* In2Ga2PSb3(11-20) surface (P3m1), 8.7 Å film: hybrid DFT (HSE06) electron affinity (EA) 3.64 eV
* anti-B-sesquioxide-type Mg3N2 (C2/m), (100) surface, 15.3 Å film: TASK electron affinity (EA) 2.17 eV
* Pb5SSe3Te(010) surface (Cm), 6.5 Å film: HISS electron affinity (EA) 3.80 eV
* Ca2N2I (C2/c), (010) surface, 8.1 Å film: DFT (r2SCAN) electron affinity (EA) 2.44 eV
* ScSeS(001) surface (C2/m), 15.1 Å film: WC electron affinity (EA) 4.44 eV
* Mg2SeTe (P4/mmm), (110) surface, 14.3 Å film: DFT (LDA) electron affinity (EA) 4.46 eV
* BeCdSe2 (Pna21), (100) surface, 16.8 Å film: HISS electron affinity (EA) 3.42 eV
* InGa2AlO6(11-20) surface (R-3), 7.8 Å film: DFT (LDA) electron affinity (EA) 5.53 eV
* ZrMoSe4, sheet: MS-B86bl electron affinity (EA) 5.42 eV
* Na3Ba3AsSb2(10-10) surface (P-62m), 7.2 Å film: DFT-PBEsol electron affinity (EA) 2.63 eV
* HfAuN(100) surface (I4/mmm), 3.9 Å film: DFT-PBEsol electron affinity (EA) 4.10 eV
* LiSO3F (C2/m), sheet, 1 layer: DFT (LDA) electron affinity (EA) 2.11 eV
* Sc4N2Se3 (C2/m), (010) surface, 5.5 Å film: DFT-PBEsol electron affinity (EA) 3.78 eV
* CaMnCl4, Cr substitutional on Mn in a sheet, 1 in 6: DFT-PBEsol electron affinity (EA) 4.42 eV
* Ga3AlN2P2(11-20) surface (R3m), 8.8 Å film: DFT (LDA) electron affinity (EA) 4.82 eV
* YCuS2(001) surface (P212121), 6.2 Å film: HISS electron affinity (EA) 3.66 eV
* RbAgH2Br4(010) surface (I222), 8.1 Å film: DFT (LDA) electron affinity (EA) 2.88 eV
* CdAlSbS(11-20) surface (R3m), 4.3 Å film: PBEsol+D3(BJ) electron affinity (EA) 3.19 eV
* SrNiF4, (010) film, about 7 Å thick (on the ordered crystal's own axes), with Cl for the outermost F: DFT (r2SCAN) electron affinity (EA) 4.91 eV
* La5As4Bi (I4/mmm), (110) surface, 6.2 Å film: hybrid DFT (HSE06) electron affinity (EA) 3.57 eV
* Ga2Te5 (Cmc21), sheet, 2 layers: HSE06+D3 (remark: doubtful) electron affinity (EA) 3.76 eV
* Pb5Se4Te(100) surface (Immm), 8.7 Å film: DFT-PBEsol electron affinity (EA) 3.80 eV
* Ga4AlN3P2(100) surface (C2), 11.5 Å film: PBEsol+D3 electron affinity (EA) 4.83 eV
* NaRhF6(001) surface (Fm-3m), 4.2 Å film: hybrid DFT (HSE06) electron affinity (EA) 7.26 eV